Calculated properties

According to PBE, the (001) face of HfPdSi (Pnma, #62) (thickness t = 11.3 Å) has a workfunction of 3.84 eV.

According to PBE, the (100) face of IrPdGe (P4/nmm, #129) (thickness t = 7.8 Å) has a workfunction of 4.86 eV.

According to LDA, the (111) face of NaTh₃ (Pm-3m, #221) (thickness t = 14.3 Å) has a workfunction of 3.65 eV.

According to RPBE, the (11-20) face of 6R-CaSi₂ (thickness t = 3.9 Å) has a workfunction of 3.21 eV.

At the rSCAN level, a 2D slab of TaTe₂ (P6₃/mmc, #194) (5-layer-thick film) shows a workfunction of 5.17 eV.

At the PBE level, the (001) face of TiCoSi (Pnma, #62) (thickness t = 10.3 Å) shows a workfunction of 3.74 eV.

According to PBE, the (100) surface of MoReNi4 (C2/m) (3.8 Å film) has a workfunction of 5.13 eV.

At the PW91 level, the (001) face of FeB-type HfSi (Pnma, #62) (thickness t = 15.6 Å) shows a workfunction of 4.07 eV.

At the PBE level, the (001) face of AuGa (Pnma, #62) (thickness t = 9.5 Å) shows a workfunction of 4.24 eV.

At the WC level, a (001)-cut slab of CdIn₂ (approx. thickness: 8 Å, orientation: {111} (parent cubic basis)) shows a workfunction of 4.10 eV.

According to rev-vdW-DF2, the (11-20) face of HfNbC₂ (R-3m, #166) (thickness t = 8.0 Å) has a workfunction of 3.93 eV.

At the PBE level, the (100) surface of Ni6SiSe2 (I4mm) (5.3 Å film) shows a workfunction of 4.48 eV.

At the PBEsol level, a (001)-cut slab of MgS (~10 Å thick, outermost Mg replaced by Mn) shows a workfunction of 4.18 eV.

At the PBE level, the (110) surface of CsCl-type LiAg (Pm-3m) (11.2 Å film) shows a workfunction of 3.51 eV.

According to PBEsol, the (010) face of ordered FeGe₀.₅Si₀.₅ (Pmn2₁, #31) (thickness t = 16.5 Å) has a workfunction of 4.83 eV.

According to r²SCAN+rVV10, a 2D slab of VS₂ (P-3m1, #164) (number of layers: 1) has a workfunction of 5.61 eV.